Simulation summary

At the the study of adsorption in HSE06 (starting from r2SCAN's structures) level, orthorhombic ZnBeO₂ (100) (space group #33) shows a H adsorption energy (HSE06) of 0.53 eV.